[SevenNet-l3i5 (machine-learned potential)] Pb2GeSiO8 (#47): lowest q = 0 optical phonon frequency ν_opt (minus sign if imaginary) = 22.66 1/cm
[DFT (PBE)] Zr3TiN4 (P4/mmm), +1.5% biaxial strain in the (001) plane, other dimensions held: lowest q = 0 optical phonon frequency ν_opt (minus sign if imaginary) = 135.0 1/cm